Relaxed structures from a DFT study of the Ga vacancy at the Ga core of the 90° Shockley partial in GaSb (F-43m)

They can include metastable forms and reference structures, such as a clean host or a free molecule. Learned potentials proposed many of the starting structures, and made any amorphous part.

The defect in the dipole's cell (Ga287Sb288, charge +1), relaxed in r2SCAN:
575
Lattice="21.2393 -21.3152 0.0118 23.7565 21.3152 -0.032 0 0 17.3492" pbc="T T T"
Ga 24.628 -17.305 0.014
Sb 16.978 -14.644 0.011
Sb 24.503 -14.649 0.005
Ga 19.487 -13.753 0.013
Ga 26.965 -13.71 0.008
Sb 11.882 -11.108 0.024
Sb 19.446 -11.092 0.01
Sb 26.926 -11.068 -0.002
Ga 21.954 -10.207 0.006
Sb 21.982 -7.547 0.006
Sb 29.427 -7.549 -0.006
Ga 16.977 -6.655 -0.001
Ga 24.488 -6.653 0.001
Ga 31.92 -6.691 0.017
Ga 9.374 -6.568 0.028
Sb 17.083 -3.992 -0.001
Sb 24.6 -3.993 0
Sb 31.967 -4.042 0.014
Sb 9.356 -3.873 0.037
Ga 4.2 -3.103 0.021
Ga 19.63 -3.116 -0.004
Ga 27.11 -3.092 -0.007
Sb 19.932 -0.464 -0.005
Sb 22.819 3.1 -0.006
Sb 38.357 3.059 0.003
Sb 8.341 3.194 0.019
Sb 15.335 3.169 0.025
Ga 17.868 3.978 0.004
Ga 25.351 4.014 -0.007
Ga 40.856 4.013 -0.012
Sb 18.009 6.633 0.007
Sb 33.091 6.597 0.023
Sb 25.488 6.673 -0.003
Ga 20.503 7.532 -0.003
Ga 35.625 7.512 -0.006
Ga 13.147 7.595 0.001
Ga 28.016 7.557 0.001
Sb 13.136 10.214 -0.007
Sb 20.559 10.189 0.001
Sb 28.076 10.227 -0.002
Ga 15.62 11.064 0.032
Ga 23.05 11.098 -0.008
Ga 30.6 11.121 0.013
Sb 23.035 13.759 -0.011
Sb 30.611 13.805 0
Ga 18.066 14.58 -0.014
Ga 25.532 14.657 -0.013
Sb 25.449 17.319 -0.021
Ga 20.418 18.182 -0.018
Sb 3.911 -0.436 0.053
Ga 14.773 0.556 0.085
Ga 33.064 3.904 0.067
Ga 10.76 4.182 0.106
Sb 15.593 13.697 0.069
Ga 34.47 -3.257 0.188
Ga 9.107 0.621 0.213
Sb 34.99 -0.679 0.694
Sb 37.633 -0.656 1.913
Ga 13.184 -6.593 2.135
Sb 13.228 -3.924 2.129
Ga 15.805 -3.079 2.146
Sb 31.091 -0.495 2.119
Sb 23.683 -0.445 2.142
Ga 18.689 0.44 2.136
Ga 26.242 0.461 2.088
Ga 42.557 0.472 2.118
Sb 26.609 3.105 2.148
Ga 9.421 7.639 2.128
Sb 21.675 17.288 2.144
Ga 24.147 18.194 2.139
Sb 23.838 20.857 2.119
Sb 18.406 -18.196 2.171
Ga 20.897 -17.295 2.174
Sb 20.762 -14.643 2.173
Sb 28.204 -14.599 2.159
Ga 15.658 -13.804 2.18
Ga 23.253 -13.755 2.171
Sb 15.651 -11.117 2.176
Sb 23.205 -11.099 2.169
Sb 30.624 -11.058 2.155
Ga 33.129 -10.265 2.167
Ga 10.62 -10.179 2.196
Ga 18.174 -10.214 2.18
Ga 25.692 -10.197 2.17
Sb 33.118 -7.643 2.168
Sb 10.645 -7.483 2.196
Sb 18.207 -7.54 2.185
Sb 25.714 -7.545 2.168
Ga 20.734 -6.661 2.174
Ga 28.206 -6.662 2.161
Sb 20.847 -3.997 2.179
Sb 28.296 -4.008 2.161
Sb 5.518 -3.949 2.195
Ga 38.012 -3.269 2.166
Ga 30.793 -3.151 2.186
Ga 23.373 -3.096 2.163
Ga 8.041 -3.001 2.235
Sb 16.129 -0.428 2.179
Ga 5.215 0.482 2.206
Sb 11.776 2.936 2.161
Sb 4.626 3.105 2.168
Sb 19.076 3.082 2.163
Ga 36.935 3.852 2.164
Ga 21.588 3.989 2.156
Ga 29.186 3.964 2.157
Ga 7.049 4.079 2.16
Ga 14.116 4.073 2.196
Sb 21.734 6.646 2.163
Sb 29.282 6.638 2.16
Sb 36.884 6.56 2.155
Sb 14.316 6.7 2.179
Ga 16.805 7.533 2.178
Ga 31.83 7.495 2.204
Ga 24.238 7.558 2.162
Sb 16.845 10.174 2.19
Sb 24.301 10.22 2.162
Sb 31.865 10.191 2.179
Ga 19.321 11.076 2.169
Ga 26.811 11.119 2.162
Sb 19.298 13.727 2.167
Sb 26.81 13.786 2.157
Ga 21.773 14.633 2.157
Ga 29.324 14.695 2.166
Ga 35.594 -6.805 2.278
Sb 34.283 3.007 2.289
Sb 35.566 -4.177 2.377
Sb 7.857 -0.319 2.391
Ga 33.541 0.444 2.608
Sb 12.436 -0.326 3.74
Sb 41.256 -0.466 4.223
Ga 29.85 0.448 4.238
Ga 38.674 0.45 4.191
Ga 10.685 4.192 4.196
Sb 22.143 -18.207 4.341
Ga 24.614 -17.302 4.345
Sb 16.975 -14.657 4.341
Sb 24.49 -14.653 4.34
Ga 19.486 -13.764 4.339
Ga 26.962 -13.75 4.337
Sb 19.449 -11.103 4.34
Sb 26.907 -11.107 4.337
Ga 14.398 -10.185 4.344
Ga 21.955 -10.214 4.337
Ga 29.383 -10.224 4.329
Sb 21.985 -7.555 4.336
Sb 29.379 -7.598 4.333
Sb 14.418 -7.499 4.333
Ga 31.882 -6.837 4.336
Ga 24.487 -6.653 4.334
Sb 31.881 -4.223 4.331
Sb 24.595 -3.997 4.328
Ga 4.144 -3.112 4.338
Ga 19.593 -3.092 4.342
Ga 27.101 -3.104 4.325
Ga 12.075 -2.889 4.326
Sb 3.826 -0.448 4.293
Sb 27.354 -0.45 4.298
Ga 1.299 0.461 4.295
Ga 22.437 0.45 4.322
Sb 15.387 3.073 4.287
Sb 22.819 3.096 4.319
Sb 38.327 3.091 4.314
Ga 17.869 3.97 4.334
Ga 25.354 3.999 4.314
Ga 40.853 3.999 4.301
Sb 18.012 6.626 4.34
Sb 25.491 6.663 4.322
Sb 10.637 6.798 4.293
Ga 20.502 7.525 4.331
Ga 35.626 7.493 4.336
Ga 13.121 7.614 4.335
Ga 28.019 7.552 4.322
Sb 13.124 10.235 4.342
Sb 20.556 10.179 4.331
Sb 28.079 10.225 4.325
Ga 23.042 11.09 4.331
Ga 30.604 11.129 4.337
Sb 23.022 13.748 4.325
Sb 30.624 13.817 4.329
Ga 18.064 14.598 4.343
Ga 25.514 14.642 4.32
Sb 25.412 17.3 4.31
Ga 20.426 18.198 4.306
Sb 11.882 -11.123 4.356
Ga 16.953 -6.615 4.353
Ga 9.388 -6.516 4.366
Sb 39.231 -4.07 4.357
Sb 17.029 -3.94 4.361
Sb 9.439 -3.812 4.377
Sb 19.858 -0.438 4.358
Ga 14.901 0.418 4.376
Sb 30.417 3.061 4.354
Sb 8.227 3.268 4.353
Sb 33.084 6.585 4.405
Ga 15.623 11.039 4.365
Sb 15.612 13.665 4.406
Ga 34.292 -3.281 4.542
Ga 33.047 3.89 4.465
Ga 8.833 0.707 4.725
Sb 33.796 -0.689 5.067
Ga 11.1 0.643 5.755
Sb 31.139 -0.663 6.258
Sb 37.687 -0.504 6.429
Ga 42.51 0.453 6.4
Sb 11.786 3.169 6.364
Sb 23.82 20.863 6.424
Sb 18.369 -18.211 6.507
Ga 20.864 -17.31 6.507
Sb 20.744 -14.655 6.511
Sb 28.181 -14.592 6.528
Ga 15.71 -13.758 6.515
Ga 23.236 -13.764 6.508
Sb 15.679 -11.089 6.507
Sb 23.191 -11.109 6.509
Sb 30.622 -11.063 6.501
Ga 10.62 -10.193 6.524
Ga 18.197 -10.203 6.508
Ga 25.677 -10.21 6.503
Ga 33.119 -10.239 6.521
Sb 25.695 -7.562 6.505
Sb 33.114 -7.614 6.53
Sb 10.636 -7.501 6.523
Sb 18.228 -7.538 6.503
Ga 20.749 -6.656 6.503
Ga 28.187 -6.697 6.506
Ga 13.168 -6.582 6.518
Sb 28.248 -4.056 6.503
Sb 5.431 -4.02 6.504
Sb 20.86 -3.996 6.496
Sb 13.213 -3.899 6.518
Ga 30.74 -3.264 6.478
Ga 37.977 -3.169 6.507
Ga 7.922 -3.074 6.491
Ga 23.384 -3.097 6.497
Sb 23.673 -0.445 6.489
Ga 4.856 0.456 6.534
Ga 26.199 0.477 6.479
Sb 4.59 3.116 6.511
Sb 19.09 3.08 6.497
Sb 26.581 3.117 6.495
Ga 14.27 4.01 6.464
Ga 21.602 3.981 6.491
Ga 29.141 3.998 6.49
Ga 37.046 3.979 6.525
Ga 7.021 4.091 6.515
Sb 21.736 6.641 6.497
Sb 36.953 6.646 6.501
Sb 14.32 6.66 6.482
Sb 29.262 6.66 6.501
Ga 16.805 7.528 6.508
Ga 24.241 7.539 6.493
Ga 31.804 7.529 6.539
Ga 9.408 7.626 6.464
Sb 16.842 10.169 6.531
Sb 24.292 10.199 6.496
Sb 31.853 10.209 6.513
Ga 19.325 11.058 6.5
Ga 26.798 11.085 6.494
Sb 19.305 13.704 6.497
Sb 26.775 13.747 6.489
Ga 21.77 14.639 6.491
Ga 29.28 14.635 6.487
Sb 21.669 17.298 6.482
Ga 24.142 18.2 6.476
Ga 35.603 -6.796 6.579
Sb 35.577 -4.166 6.646
Ga 15.787 -3.022 6.559
Sb 7.321 -0.454 6.557
Ga 18.598 0.444 6.553
Sb 34.52 3.058 6.634
Sb 15.991 -0.357 6.674
Ga 35.252 0.489 6.94
Sb 11.042 -0.429 8.23
Ga 30.108 0.453 8.537
Ga 10.674 4.127 8.537
Ga 11.717 -3.025 8.577
Sb 41.425 -0.466 8.625
Sb 27.513 -0.448 8.581
Ga 38.93 0.43 8.552
Sb 8.267 3.126 8.641
Sb 30.452 3.092 8.632
Sb 10.638 6.746 8.615
Ga 13.129 7.572 8.641
Sb 22.116 -18.21 8.683
Ga 24.583 -17.299 8.674
Sb 16.981 -14.651 8.688
Sb 24.482 -14.645 8.682
Ga 19.49 -13.759 8.686
Ga 26.942 -13.701 8.674
Sb 11.882 -11.117 8.695
Sb 19.449 -11.097 8.681
Sb 26.917 -11.061 8.679
Ga 14.406 -10.211 8.681
Ga 21.955 -10.208 8.679
Ga 29.407 -10.186 8.67
Sb 14.445 -7.533 8.661
Sb 21.985 -7.548 8.676
Sb 29.425 -7.544 8.678
Ga 9.305 -6.653 8.686
Ga 16.98 -6.655 8.677
Ga 31.921 -6.691 8.69
Ga 24.489 -6.65 8.675
Sb 39.223 -4.098 8.654
Sb 9.22 -3.987 8.673
Sb 17.092 -3.992 8.668
Sb 24.601 -3.989 8.668
Sb 31.97 -4.041 8.689
Ga 4.143 -3.13 8.68
Ga 19.637 -3.11 8.674
Ga 27.11 -3.089 8.666
Sb 3.721 -0.476 8.711
Sb 19.935 -0.459 8.662
Ga 1.2 0.447 8.685
Ga 8.582 0.459 8.662
Ga 22.462 0.454 8.653
Sb 22.819 3.098 8.667
Sb 38.359 3.054 8.68
Sb 15.499 3.234 8.665
Ga 33.062 3.902 8.74
Ga 25.349 4.005 8.667
Ga 40.859 4.006 8.666
Ga 17.978 4.053 8.667
Sb 33.089 6.594 8.695
Sb 18.053 6.686 8.676
Sb 25.48 6.661 8.669
Ga 28.006 7.537 8.674
Ga 35.625 7.505 8.668
Ga 20.537 7.561 8.669
Sb 13.125 10.197 8.658
Sb 20.568 10.207 8.675
Sb 28.054 10.2 8.67
Ga 15.612 11.054 8.698
Ga 23.055 11.101 8.665
Ga 30.574 11.078 8.684
Sb 15.591 13.69 8.741
Sb 30.554 13.747 8.665
Sb 23.022 13.756 8.663
Ga 18.065 14.577 8.658
Ga 25.513 14.64 8.659
Sb 25.407 17.298 8.652
Ga 20.423 18.182 8.657
Ga 34.474 -3.257 8.862
Ga 14.936 0.669 8.966
Sb 34.999 -0.678 9.37
Ga 12.637 0.732 9.947
Sb 37.641 -0.658 10.591
Sb 13.211 -3.862 10.716
Sb 11.893 3.201 10.667
Sb 28.184 -14.606 10.824
Sb 23.202 -11.099 10.848
Sb 30.626 -11.088 10.829
Ga 33.125 -10.274 10.833
Ga 25.688 -10.193 10.85
Sb 33.115 -7.65 10.839
Sb 10.64 -7.492 10.848
Sb 25.712 -7.541 10.845
Ga 20.742 -6.667 10.848
Ga 28.204 -6.656 10.84
Ga 13.173 -6.561 10.789
Sb 20.865 -4.003 10.845
Sb 28.295 -4.002 10.837
Ga 38.014 -3.274 10.843
Ga 15.838 -3.068 10.817
Ga 23.386 -3.095 10.837
Sb 31.088 -0.493 10.789
Sb 23.699 -0.444 10.808
Ga 26.251 0.464 10.76
Ga 42.55 0.466 10.828
Sb 4.589 3.107 10.83
Sb 19.116 3.1 10.845
Sb 26.609 3.108 10.825
Ga 36.936 3.849 10.841
Ga 21.618 3.997 10.843
Ga 29.186 3.965 10.833
Ga 7.017 4.073 10.756
Ga 14.304 4.179 10.798
Sb 29.281 6.637 10.836
Sb 36.884 6.557 10.831
Sb 21.745 6.651 10.839
Sb 14.35 6.782 10.838
Ga 9.414 7.599 10.783
Ga 16.848 7.574 10.847
Ga 24.245 7.554 10.839
Sb 24.294 10.212 10.838
Ga 19.335 11.092 10.845
Ga 26.8 11.097 10.838
Sb 19.301 13.738 10.845
Sb 26.779 13.758 10.833
Ga 21.776 14.637 10.837
Ga 29.287 14.64 10.837
Sb 21.672 17.29 10.828
Ga 24.144 18.193 10.828
Sb 18.401 -18.201 10.859
Ga 20.889 -17.298 10.861
Sb 20.758 -14.646 10.855
Ga 15.66 -13.812 10.857
Ga 23.246 -13.754 10.852
Sb 15.656 -11.126 10.852
Ga 10.623 -10.188 10.866
Ga 18.179 -10.225 10.852
Sb 18.219 -7.554 10.852
Sb 5.438 -4.013 10.863
Ga 7.954 -3.136 10.885
Ga 30.793 -3.15 10.859
Sb 7.511 -0.476 10.871
Sb 16.325 -0.439 10.903
Ga 18.835 0.449 10.876
Ga 4.957 0.457 10.861
Ga 31.831 7.492 10.879
Sb 16.857 10.203 10.863
Sb 31.864 10.187 10.852
Sb 23.828 20.855 10.855
Ga 35.593 -6.811 10.951
Sb 34.281 3.007 10.964
Sb 35.566 -4.181 11.052
Ga 33.54 0.444 11.277
Sb 12.417 -0.344 12.531
Ga 12.048 -2.989 12.94
Sb 41.247 -0.469 12.922
Ga 29.853 0.449 12.912
Ga 38.668 0.449 12.876
Ga 10.736 4.087 12.879
Sb 10.647 6.726 12.939
Sb 22.154 -18.207 13.031
Ga 24.626 -17.303 13.029
Sb 16.975 -14.661 13.021
Sb 24.491 -14.654 13.022
Ga 19.485 -13.767 13.02
Ga 26.962 -13.756 13.014
Sb 11.882 -11.12 13.031
Sb 19.449 -11.107 13.018
Sb 26.91 -11.111 13.012
Ga 14.396 -10.179 13.007
Ga 21.955 -10.217 13.016
Ga 29.389 -10.237 13
Sb 21.988 -7.558 13.013
Sb 29.38 -7.607 13.005
Sb 14.419 -7.486 12.984
Ga 31.882 -6.841 13.008
Ga 24.487 -6.652 13.011
Ga 9.39 -6.553 13.024
Ga 16.967 -6.639 13.016
Sb 31.88 -4.226 13.003
Sb 39.229 -4.073 13.038
Sb 17.062 -3.971 13.011
Sb 24.6 -3.996 13.005
Sb 9.418 -3.844 13.018
Ga 4.157 -3.125 13.038
Ga 19.625 -3.104 13.011
Ga 27.103 -3.098 13.002
Sb 27.358 -0.445 12.974
Ga 1.319 0.461 13.038
Ga 15.017 0.457 13.012
Ga 22.518 0.453 13.018
Sb 15.392 3.119 12.96
Sb 22.834 3.103 13.011
Sb 30.419 3.063 13.03
Sb 38.325 3.09 12.994
Sb 8.23 3.291 12.973
Ga 17.895 3.984 13.006
Ga 25.366 4.005 13
Ga 40.851 3.997 12.984
Sb 18.021 6.64 13.016
Sb 25.497 6.668 13.003
Ga 20.513 7.531 13.007
Ga 35.626 7.495 13.011
Ga 13.119 7.61 13.005
Ga 28.024 7.554 13.001
Sb 13.112 10.232 13.015
Sb 20.56 10.185 13.008
Sb 28.081 10.226 13.002
Ga 15.618 11.032 13.041
Ga 23.048 11.093 13.009
Ga 30.606 11.123 13.012
Sb 23.026 13.751 13.006
Sb 30.619 13.811 13
Ga 18.06 14.594 13.023
Ga 25.519 14.642 13.005
Sb 25.419 17.301 12.998
Ga 20.424 18.195 12.991
Sb 3.863 -0.455 13.078
Sb 19.971 -0.456 13.063
Ga 8.265 0.695 13.065
Ga 33.047 3.892 13.14
Sb 33.084 6.587 13.081
Sb 15.607 13.66 13.082
Ga 34.291 -3.284 13.216
Sb 33.792 -0.691 13.738
Sb 31.137 -0.666 14.932
Ga 11.846 0.691 14.865
Sb 37.671 -0.507 15.104
Ga 42.516 0.457 15.094
Sb 11.792 3.295 15.14
Ga 14.3 4.082 15.141
Ga 9.441 7.592 15.133
Sb 23.833 20.864 15.141
Sb 18.378 -18.207 15.188
Ga 20.876 -17.308 15.192
Sb 20.747 -14.653 15.192
Sb 28.207 -14.596 15.196
Ga 15.706 -13.753 15.187
Ga 23.241 -13.766 15.191
Sb 15.675 -11.083 15.175
Sb 23.193 -11.11 15.187
Sb 30.636 -11.088 15.164
Ga 10.625 -10.182 15.202
Ga 18.196 -10.206 15.183
Ga 25.68 -10.213 15.178
Ga 33.123 -10.24 15.201
Sb 25.696 -7.564 15.18
Sb 33.112 -7.615 15.205
Sb 10.646 -7.482 15.199
Sb 18.229 -7.544 15.179
Ga 20.751 -6.663 15.18
Ga 28.187 -6.699 15.176
Ga 13.18 -6.576 15.17
Sb 28.247 -4.057 15.177
Sb 5.501 -3.977 15.193
Sb 20.867 -4.005 15.176
Sb 13.239 -3.883 15.168
Ga 30.739 -3.267 15.152
Ga 37.97 -3.17 15.184
Ga 8.03 -3.08 15.192
Ga 15.823 -3.068 15.193
Ga 23.392 -3.1 15.176
Sb 23.711 -0.45 15.189
Ga 18.669 0.447 15.209
Ga 5.127 0.477 15.236
Ga 26.226 0.48 15.168
Sb 4.648 3.114 15.186
Sb 19.072 3.086 15.185
Sb 26.593 3.122 15.177
Ga 21.595 3.989 15.176
Ga 29.149 4.003 15.17
Ga 37.041 3.982 15.2
Ga 7.078 4.085 15.222
Sb 21.737 6.648 15.178
Sb 36.951 6.649 15.177
Sb 14.329 6.714 15.166
Sb 29.269 6.667 15.18
Ga 16.822 7.545 15.186
Ga 31.809 7.538 15.218
Ga 24.246 7.55 15.173
Sb 16.848 10.182 15.21
Sb 24.304 10.212 15.175
Sb 31.86 10.22 15.191
Ga 19.331 11.064 15.178
Ga 26.814 11.105 15.173
Sb 19.31 13.709 15.176
Sb 26.807 13.773 15.17
Ga 21.776 14.643 15.172
Ga 29.322 14.667 15.173
Sb 21.678 17.301 15.164
Ga 24.154 18.202 15.165
Ga 35.601 -6.798 15.256
Sb 35.572 -4.168 15.322
Sb 16.064 -0.408 15.272
Sb 34.517 3.06 15.309
Sb 7.779 -0.401 15.383
Ga 35.24 0.489 15.615
Ga 38.914 0.434 17.222
Ga 30.117 0.451 17.216
Ga 14.405 -10.204 17.347
Ga 29.414 -10.191 17.331
Sb 14.441 -7.527 17.329
Sb 39.221 -4.097 17.328
Ga 11.92 -2.959 17.323
Sb 27.525 -0.452 17.268
Sb 41.402 -0.469 17.294
Sb 11.921 -0.246 17.321
Ga 1.323 0.459 17.346
Ga 22.462 0.455 17.331
Sb 30.457 3.091 17.309
Sb 10.664 6.787 17.315
Sb 22.154 -18.206 17.353
